First-principles data

r²SCAN gives ThAl4Si2 [Cmmm] a magnetic moment of 0.00 μB/atom.

HSE06+D3 predicts that LiTlTe [P4/nmm, #129] has a magnetic moment of 0.00 μB/atom.

r²SCAN+U gives BaCu(SeO3)2 [C2/c] a magnetic moment of 0.00 μB/atom.

r²SCAN gives Ti<sub>3</sub>TaC<sub>4</sub> [Pm-3m, #221] a magnetic moment of 0.00 μB/atom.

r²SCAN predicts that Hf<sub>9</sub>W<sub>4</sub>Se [P6<sub>3</sub>/mmc, #194] has a magnetic moment of 0.00 μB/atom.

r²SCAN predicts that Gd7Ni2Te2 [Imm2] (remark: the magnetic order is undecided) has a magnetic moment of 4.99 μB/atom.

r²SCAN gives orthorhombic ZnSb [Pbca, #61] a magnetic moment of 0.00 μB/atom.

r²SCAN gives Ba<sub>8</sub>Pt<sub>3</sub>P [R-3m, #166] a magnetic moment of 0.00 μB/atom.

r²SCAN gives double perovskite LiNd<sub>2</sub>OsO<sub>6</sub> (remark: 4f moments left out) a magnetic moment of 0.00 μB/atom.

r²SCAN predicts that Mg5Pd6Ag4Si16 [F-43m] has a magnetic moment of 0.00 μB/atom.

r²SCAN gives K<sub>3</sub>Au<sub>7</sub> [Cmmm, #65] a magnetic moment of 0.00 μB/atom.

r²SCAN+rVV10 gives TaSbO<sub>5</sub> [C2/c, #15] a magnetic moment of 0.00 μB/atom.

HSE gives MgB<sub>2</sub>C<sub>2</sub> [Pnnm, #58] a magnetic moment of 0.00 μB/atom.

r²SCAN gives ScHf3N [P3m1] a magnetic moment of 0.00 μB/atom.

r²SCAN predicts that half-Heusler MgCuSn has a magnetic moment of 0.00 μB/atom.

r²SCAN gives NdCoRuSi<sub>2</sub> [I-4m2, #119] (remark: 4f moments left out) a magnetic moment of 0.00 μB/atom.

r²SCAN+rVV10 gives LiFeP [P4/nmm] a magnetic moment of 0.00 μB/atom.

r²SCAN+rVV10 gives Cd<sub>3</sub>Se<sub>2</sub>S [Cmc2<sub>1</sub>, #36] a magnetic moment of 0.00 μB/atom.

HSEsol gives SrSn<sub>3</sub>O<sub>4</sub> [P-62c, #190] a magnetic moment of 0.00 μB/atom.

r²SCAN gives Zr3TaN2 [R-3m] a magnetic moment of 0.00 μB/atom.

HSE predicts that YV3O9 [P21/m] has a magnetic moment of 0.00 μB/atom.

r²SCAN predicts that CrMnSi<sub>2</sub> [P2<sub>1</sub>, #4] has a magnetic moment of 0.75 μB/atom.

HSE predicts that Na<sub>6</sub>CdI<sub>8</sub> [Fm-3m, #225] has a magnetic moment of 0.00 μB/atom.

r²SCAN predicts that Ni<sub>12</sub>Pt<sub>3</sub>Al [P4/mmm, #123] has a magnetic moment of 0.57 μB/atom.

r²SCAN gives Ti4GaC3 [P63/mmc] a magnetic moment of 0.00 μB/atom.

r²SCAN+U predicts that Ce3VO6 [R-3] has a magnetic moment of 0.50 μB/atom.

r²SCAN predicts that SnN2 [Pa-3] has a magnetic moment of 0.00 μB/atom.

r²SCAN gives YCoSi<sub>2</sub> [Cmcm, #63] a magnetic moment of 0.00 μB/atom.

r²SCAN0 gives Y<sub>3</sub>Cu<sub>3</sub>Sb<sub>4</sub> [I-43d, #220] a magnetic moment of 0.00 μB/atom.

r²SCAN+rVV10 gives NaCl-type SnSb a magnetic moment of 0.00 μB/atom.

r²SCAN+rVV10 predicts that MgCd4S5 [I-4] has a magnetic moment of 0.00 μB/atom.

r²SCAN gives Mn<sub>2</sub>Pd<sub>5</sub>Au<sub>5</sub> [C2/m, #12] a magnetic moment of 0.79 μB/atom.